Simulation summary

formula  symmetry  case  functional  remark  result
adsorbate-free W(110)  -  Co atom (in C6H5CoO; bonded to 6 C, and to 3 W of the surface) of the adsorbed product of the step CoCp(CO)2 → Co(C5H5)(CO)* + CO*, coverage 0.88 per nm²  PBEsol ΔSCF on r²SCAN+rVV10 geometries  not checked against measurements; the product may have lower forms; less sure for a transition metal in a compound  core-level Co 2p3/2 binding-energy shift (relative to Co bonded to 7 C in gaseous CoCp(CO)2, after adding the adsorbate-free surface's work function) -2.48 eV
a-InGaZnO4 at a low density of 5.53 g/cm³  -  Ga atom (bonded to 4 O; 3.86 Å from the defect) at an O vacancy (charge 0; the missing O was bonded to 1 In, 1 Ga and 1 Zn; nearest metals Zn at 2.2 Å, In at 2.2 Å, Ga at 2.6 Å, Zn at 3.2 Å and Zn at 3.3 Å)  r²SCAN  not checked against measurements; a learned potential made the glass; it may ionize in a larger cell; with the core hole its sign may differ  initial-state gallium 1s core-electron binding energy minus its mean value in the film without defects 0.61 eV; Ga 1s BE shift (initial state only, same atom, defective minus pristine) 0.47 eV
a single Co adatom on one layer of pseudomorphic Ag on Pt(111)  -  -  transition-state theory on PBEsol  not checked against measurements; the added element's arrangement is assumed; only a scale, as the barrier is under 3 kT  hopping rate per path in the easiest direction at 25 °C 1.4e+11 s⁻¹; hopping rate per path in the easiest direction at 100 °C 2.5e+11 s⁻¹; hopping rate per path in the easiest direction at 250 °C 4.7e+11 s⁻¹; hopping rate per path in the easiest direction at 400 °C 6.7e+11 s⁻¹
gas-phase reaction Sb(tBu)Cl2 → SbCl2 + tBu  -  -  a collision-limit estimate on r²SCAN-D4//PBE0-D3(BJ)  not checked against measurements  log10 of an upper bound on the high-pressure rate constant in s⁻¹ at 200 °C -1.0; log10 of an upper bound on the high-pressure rate constant in s⁻¹ at 300 °C 2.6; log10 of an upper bound on the high-pressure rate constant in s⁻¹ at 400 °C 5.2
beta-Ga2O3 (010) (clean surface)  -  surface Ga atom (bonded to 4 O; 0.4 Å below the surface's top heavy atom; one of 4 alike)  r²SCAN ΔSCF on r²SCAN+rVV10 geometries  its lab check passed, but had no case like this; the surface is metastable, as it has a lower form; its calibration, in a metal, may not carry over  vacuum-referenced Ga 2p3/2 core-level binding energy calibrated against one experimental peak 1123.31 eV
hydrogen interstitial (H_i) in amorphous In2O3  -  Fermi level at the conduction band minimum, against ½H2  HSE  a learned potential made the glass; the activation energy is too high, to judge by measurements  std. dev. over samples of the combined lowest formation energy and long-range migration barrier, charge +1 0.09 eV
diamond-cubic germanium  -  Mg_i, charge +2  PBEsol (partly with r²SCAN force constants) + T-matrix  not checked against measurements; the host's gap nearly or wholly closes in this functional  ν_res for phonon scattering 4.3 THz
free pair of neutral nitrogen and zinc atoms  -  lowest electronic state found, relative to the separate atoms  scalar-relativistic ωB97M-V  not checked against measurements  pair potential V(r) at r = 0.125 Å 10068.2 eV; pair potential V(r) at r = 0.15 Å 7262.3 eV; pair potential V(r) at r = 0.2 Å 4112.2 eV; pair potential V(r) at r = 0.25 Å 2554.0 eV; pair potential V(r) at r = 0.3 Å 1709.0 eV; pair potential V(r) at r = 0.35 Å 1198.8 eV
the reaction Si2* → 2 Si* on Mo(321)  -  -  harmonic transition-state theory on RPBE//rev-vdW-DF2  an adsorbate's atoms are at most weakly bonded to each other  log10 of the forward rate constant in s⁻¹ at 200 °C 8.8; log10 of the forward rate constant in s⁻¹ at 300 °C 9.5; log10 of the forward rate constant in s⁻¹ at 400 °C 9.9
monoclinic hafnium(IV) oxide  #14  Ti_Hf, neutral, 1e20 defects/cm³, axes a < b < c  PBEsol (partly with r²SCAN force constants) + T-matrix and Boltzmann transport  the same calculation in r2SCAN missed its lab check; the host's anharmonic force constants fit less well than usual  lattice thermal conductivity κ_lat in the [100] direction at 300 K 12.2 W/m·K; b-axis lattice thermal conductivity κ_lat at 300 K 14.0 W/m·K; lattice thermal conductivity perpendicular to the ab plane at 300 K 10.6 W/m·K
zinc-blende ZnSe  -  Be_Zn, neutral, 1e20 defects/cm³  PBEsol (partly with r²SCAN force constants) + T-matrix and Boltzmann transport  the same calculation in r2SCAN missed its lab check; a lower structure may have been missed; this charge state may not be the stable one  average inverse phonon lifetime due to defects at 0.5 THz 0.027 ns⁻¹; average inverse phonon lifetime due to defects at 1 THz 0.63 ns⁻¹; average inverse phonon lifetime due to defects at 1.5 THz 5.3 ns⁻¹; average inverse phonon lifetime due to defects at 2 THz 23 ns⁻¹; average inverse phonon lifetime due to defects at 3 THz 81 ns⁻¹
an isolated pair of neutral Li and Au atoms  -  lowest electronic state found  scalar-relativistic r²SCAN  -  excitation energy from the lowest to the next electron configuration found at 0.9 Å 0.92 eV
gas-phase reaction Al(CH3CH(CH3)O)(CH3)2 + Si(OH)(CH3)(OSiH3)2 → Al(OSi(CH3)(OSiH3)2)(CH3CH(CH3)O)(CH3) + CH4  -  second reactant: a molecular model of a silanol beside a methyl; surface modeled: a low-k organosilicate  ωB97X-D3(BJ)  -  ΔS‡(298 K, 1 bar) relative to separated reactants on the singlet surface -256.7 J/(mol K); ZPE contribution to ΔH‡ relative to the separated reactants on the singlet surface 2.2 kJ mol⁻¹
interstitial O2 in amorphous Ga-Zn-O (Ga:Zn = 5:1)  -  at a site beside a void where it rests at charge 0 as a triplet O2 molecule, with O bonded to no metal, and O bonded to no metal, Fermi level at the conduction band minimum, against O2 gas  HISS  a learned potential made the glass; not checked against measurements, and a related check on crystals missed; without dispersion; one site in one model  defect formation energy, q = 0 0.83 eV; defect formation energy, q = -1 -0.87 eV; defect formation energy, q = -2 -2.12 eV
a-SiO2 with an OH site density of 4.1 sites/nm²  -  reaction [C2H3O2]* + Hf(NO3)4 → NO3* + [C2H3O2]Hf(NO3)3 at a full inhibitor layer of acetic acid (bound by AcOH + OH* → C2H3O2* + H2O; 3.4 per nm²), 1.45 nm² cell  r²SCAN+rVV10  not checked against measurements; an unconfirmed saddle; one patch of a glass that a learned potential made; the slab has a lower form  ETS − E(separated reactants) 0.32 eV; ETS − EIS, with the adsorbed state as initial state (IS) 1.85 eV
IrO3 adsorbed on the Ir(111) surface  -  -  r²SCAN+rVV10//rev-vdW-DF2  the same calculation in rev-vdW-DF2 missed its lab check  binding energy to the surface (negative if bound) -3.60 eV; formation energy (reference species: Ir(s), H2O(g), H2(g)) 3.62 eV